First-principles data

Calculations on La3AgO (Cmcm, No. 63) with r2SCAN+rVV10 yield a n(La 5d) per atom summed over filled states of 2.1, an EF-referenced center of mass of the occupied La 5d partial DOS of -1.54 eV, a n(La 4f) per atom summed over filled states of 0.1, an EF-referenced center of mass of the occupied La 4f partial DOS of -2.04 eV, a n(Ag 4d) per atom summed over filled states of 9.7 and an EF-referenced center of mass of the occupied Ag 4d partial DOS of -5.11 eV.